Calculated properties

[DD-r2SCANH with spin-orbit coupling] monoclinic Au1 Cs1 I4 O12 (C2): Eg^dir − Eg (DD-r2SCANH) = 0.11 eV
[DD-r2SCANH with spin-orbit coupling] monoclinic P2 Sr1 (P2_1/c): Eg^dir − Eg (DD-r2SCANH) = 0.26 eV
[DD-r2SCANH with spin-orbit coupling] LaCeTaO6 (P321): Eg^dir − Eg (DD-r2SCANH) = 0.04 eV
[DD-r2SCANH with spin-orbit coupling] monoclinic Na5 O5 Ta1 (C2/c): Eg^dir − Eg (DD-r2SCANH) = 0.00 eV
[DD-r2SCANH with spin-orbit coupling] orthorhombic Cs1 Cu1 O1 (Cmcm): Eg^dir − Eg (DD-r2SCANH) = 0.03 eV
[DD-r2SCANH with spin-orbit coupling] orthorhombic As2 K2 Sn1 (Ibam): Eg^dir − Eg (DD-r2SCANH) = 0.05 eV
[DD-r2SCANH with spin-orbit coupling] trirutile lithium hexafluorogermanate: Eg^dir − Eg (DD-r2SCANH) = 0.00 eV
[DD-r2SCANH with spin-orbit coupling] tetragonal H2 Lu2 O4 Zr1 (I4/mmm): Eg^dir − Eg (DD-r2SCANH) = 1.07 eV
[DD-r2SCANH] α-cristobalite silicon(IV) oxide (P4_12_12): Eg^dir − Eg (DD-r2SCANH) = 0.00 eV
[DD-r2SCANH] CaMg2N2 (P-3m1): Eg^dir − Eg (DD-r2SCANH) = 0.00 eV
[DD-r2SCANH with spin-orbit coupling] RaPoO3 (R3c): Eg^dir − Eg (DD-r2SCANH) = 0.00 eV
[DD-r2SCANH with spin-orbit coupling] monoclinic I6 Li2 Se1 (C2/m): Eg^dir − Eg (DD-r2SCANH) = 0.00 eV